Calculated properties

intermetallic Zr6Pd16Al7 (Fm-3m, no. 225) was studied in DFT (LDA), where its shear modulus equals 70 GPa and its modulus of elasticity in tension equals 187 GPa. Within DFT-r2SCAN, the cesium lanthanum rhodium silicide CsLaRh4Si4 (P4/mmm, no. 123) is found to have a shear modulus of 40 GPa and a modulus of elasticity in tension of 100 GPa. the lanthanum palladium oxide La3Pd3O11 (Pn-3, no. 201) was studied in DFT-r2SCAN, where its shear modulus equals 63 GPa and its modulus of elasticity in tension equals 167 GPa. the silver sulfide Ag2S (Cmcm, no. 63) was studied in r2SCAN+rVV10, where its shear modulus equals 10 GPa and its modulus of elasticity in tension equals 29 GPa. Within r2SCAN+rVV10, Ti9Cd2Tl2Al2C5 (R3m, no. 160) is found to have a shear modulus of 85 GPa and a modulus of elasticity in tension of 211 GPa. Bi9AuNb4W4O36 (Pm) was studied in DFT-r2SCAN, where its shear modulus equals 44 GPa and its modulus of elasticity in tension equals 110 GPa. Within DFT-r2SCAN, Ir10Cu2Au18Be10Al5 (I4/m, no. 87) is found to have a shear modulus of 62 GPa and a modulus of elasticity in tension of 167 GPa. K3Sr5Ge4Ta4O24 (P-6m2, no. 187) was studied in DFT-r2SCAN, where its shear modulus equals 89 GPa and its modulus of elasticity in tension equals 227 GPa.